{"compound": "CoNiPt2", "space_group": "P4/mmm", "method": "PBEsol+DMFT", "highest long-lived on-site d-electron moment in the paramagnetic (PM) phase [Bohr magnetons]": 1.448, "max. d-shell μ_inst [Bohr magnetons]": 1.857, "quasiparticle mass renormalization": 2.597}
{"compound": "Zr12C6As2PSe3", "space_group": "P-62m", "method": "SevenNet-0 (machine-learned potential)", "polycrystalline shear wave velocity [km s⁻¹]": 3.267, "θ_D from the mean sound velocity [K]": 425.9}
{"compound": "RbKTlFeO4", "space_group": "I-4", "method": "PBEsol", "remark": "not the ground state", "formation energy per atom [eV/atom]": -1.22}
{"compound": "Ta3InB2", "space_group": "P63/mmc", "system": "point defect V(In) (q = 0), 36-atom simulation cell", "method": "PBEsol", "density of states within about 0.4 eV of the Fermi energy [states/eV per atom]": 0.416}
{"compound": "MgCu2SbS4", "space_group": "I-42m", "system": "point defect Au(Cu), 1/8 substitution", "method": "r2SCAN+SOC", "remark": "doubtful: the average over energy may be far from the value at the Fermi level itself, and can even change the other way", "density of states within about 0.4 eV of the Fermi energy [states/eV per atom]": 0.305}
{"compound": "SrSbO2Cl", "space_group": "Cmcm", "method": "LDA", "formation energy per atom [eV/atom]": -2.41}
{"compound": "Cu3Au-type PtNi3", "system": "point defect Ga(Pt), 1/8 substitution", "method": "v2-sregTM", "density of states within about 0.4 eV of the Fermi energy [states/eV per atom]": 1.200, "spin polarisation in the vicinity of the Fermi level [%]": -57.96, "total magnetization of the cell [Bohr magnetons]": 18.36, "largest on-site spin moment [Bohr magnetons]": 0.730}
{"compound": "(10-10) YCoGa surface", "space_group": "P-62m", "system": "slab thickness = 17.9 Å", "method": "HSE12s", "WF [eV]": 3.00}
{"compound": "(0 1 0) Pt6Cu5Al surface", "space_group": "Cmmm", "system": "slab thickness = 17.6 Å", "method": "r²SCAN", "average nearest-neighbour interatomic distance [Å]": 2.588, "film thickness measured between the outermost atomic centers [Å]": 15.95, "shortest interatomic distance [Å]": 2.543}
{"compound": "In2Bi2Te5", "space_group": "P-3m1", "system": "point defect Zn(In), 1/8 substitution", "method": "LDA", "remark": "doubtful: it includes the strain energy of another functional's geometry", "substitution energy [eV]": 0.27}
{"compound": "Pd8GaTe2", "space_group": "P-1", "system": "In substituting for Pd (next to 8 Pd and 3 Te), 1 in 24", "method": "PBEsol", "cell parameter a [Å]": 4.425, "b-axis lattice constant [Å]": 6.794, "unit-cell edge length c [Å]": 7.224, "mean dopant–neighbour distance over the 11 closest atoms [Å]": 2.921, "change in average atomic volume [%]": 1.710}
{"compound": "CsTiTe2", "space_group": "C2/c", "method": "SCAN+rVV10", "volume [Å3/atom]": 40.9}
{"compound": "Li3VF6", "space_group": "C2/c", "system": "point defect Vac(F) (q = 0) (site 1 of 9), 60-atom simulation cell", "method": "r2SCAN+rVV10", "total magnetization of the cell [Bohr magnetons]": 13, "largest on-site spin moment [Bohr magnetons]": 2.039}
{"compound": "(10-10) Nb4W3Mo2 surface", "space_group": "P-3m1", "system": "slab thickness = 7.8 Å", "method": "PBEsol", "γ_surf [J/m²]": 3.33}
{"compound": "Sn3GeSSe7", "space_group": "Cm", "method": "HISS", "CBM effective mass [m₀]": 0.40}
{"compound": "(1 0 0) Mg2LaPt2 surface", "space_group": "I4/mmm", "system": "slab thickness = 6.1 Å", "method": "SevenNet-l3i5 (machine-learned potential)", "γ_surf [J/m²]": 0.89}
{"compound": "HfZrVTe6", "space_group": "Cm", "method": "HSE06+D3(BJ)", "computed VBM–CBM gap [eV]": 0.00}
{"compound": "(1 1 0) YMnAu4 surface", "space_group": "P4/mmm", "system": "slab thickness = 10.0 Å", "method": "PBEsol", "WF [eV]": 4.14}
{"compound": "(1 0 0) Sr5SSe4 surface", "space_group": "I4/mmm", "system": "slab thickness = 4.4 Å", "method": "PBEsol", "conduction band minimum below the vacuum level [eV]": 2.12}
{"compound": "BaZnIn4", "space_group": "Cmcm", "system": "(110) surface, 9.0 Å film", "method": "LDA", "remark": "doubtful: it includes the strain energy of another functional's geometry", "γ_surf [J/m²]": 0.79}
{"compound": "Fe-langasite Ba3Fe3Si2TaO14", "system": "point defect Fe(i) (q = 0), 46-atom simulation cell", "method": "BEEF-vdW", "remark": "not the ground state", "computed largest energy gap near the Fermi level [eV]": 0.253, "computed gap between the highest occupied and lowest unoccupied levels [eV]": 0.033}
{"compound": "(11-20) Co2Pd3Ni surface", "space_group": "P3m1", "system": "slab thickness = 7.9 Å", "method": "PET-OMat-S (machine-learned potential)", "γ_surf [J/m²]": 1.69}
{"compound": "V12GaCoRh2", "space_group": "Fm-3", "method": "MACE-MPA-0 (machine-learned potential)", "formation energy per atom [eV/atom]": -0.25}
{"compound": "Sn4Ge2STe5", "space_group": "P3m1", "system": "Cl substituting for Te (site 5 of 5), 1 in 20", "method": "LDA", "substitution energy [eV]": -0.32}
{"compound": "ZrFeH", "space_group": "Pmma", "method": "SOGGA11", "density of states within about 0.4 eV of the Fermi energy [states/eV per atom]": 0.611, "spin polarisation in the vicinity of the Fermi level [%]": 14.48, "largest on-site spin moment [Bohr magnetons]": 1.133}
{"compound": "(1 0 0) W2B3 surface", "space_group": "Imm2", "system": "slab thickness = 4.5 Å", "method": "N12", "computed VBM–CBM gap [eV]": 0.00}
{"compound": "(1 0 1) Sc3Pt2In surface", "space_group": "P4/mmm", "system": "slab thickness = 12.6 Å", "method": "HSE06", "density of states within about 0.2 eV of the Fermi energy [states/eV per atom]": 0.398}
{"compound": "(1 1 0) HfPd4Zn5 surface", "space_group": "P4/mmm", "system": "slab thickness = 6.5 Å", "method": "HISS", "WF [eV]": 4.44}
{"compound": "(1 1 0) MgCN2 surface", "space_group": "I-42d", "system": "slab thickness = 9.5 Å", "method": "HISS", "remark": "doubtful: the cells may differ in a second way, such as a distortion that only some of them made, so their differences needn't come from the stated change", "computed minimum direct band gap [eV]": 5.837}
{"compound": "SrCaZn2Sn2", "space_group": "P3m1", "system": "point defect Ba(Sr), 1/4 substitution", "method": "vdW-DF2", "remark": "doubtful: it includes the strain energy of another functional's geometry", "substitution energy [eV]": -0.02}
{"compound": "Ga4Al4As7Sb", "space_group": "Cm", "system": "neutral Al vacancy (site 4 of 4), 32-atom cell", "method": "PBEsol", "remark": "doubtful", "total magnetization of the cell [Bohr magnetons]": 0.351, "largest on-site spin moment [Bohr magnetons]": 0.085}
{"compound": "Zr5ZnPb3", "space_group": "P63/mcm", "method": "HSE12s", "computed VBM–CBM gap [eV]": 0.00}